Calculated properties

copper [Fm-3m, no. 225], pair of substitutional Zr and S atoms on the Cu sublattice, 108-site supercell
functional: PBEsol on rescaled r²SCAN geometries
remark: the same calculation in r2SCAN missed its lab check on indium's pairs in Cu and Ag
binding energy E_b in the most energetically favorable arrangement identified (positive values indicate attraction): 0.466 eV